Within a mean-field microkinetic model on rev-vdW-DF2 (worse than guessing on published processes), the Rh(CH2CHCH2)(CO)2/(CH3)3CNH2 thermal ALD process for Rh on Rh(111) (doses: 10 Pa for 2 s then 100 Pa for 10 s, with 5 s purges) (remark: this model missed its lab check; the model has no sink for the precursor's carbon, so any that stays limits growth; no growth of Rh, with solid C favoured; that may be false, as this functional puts deposition too far uphill) is found to have a net growth per cycle (GPC) of Rh at 100 °C of 0.00 atoms/nm² and a net growth per cycle (GPC) of Rh at 200 °C of 0.051 atoms/nm².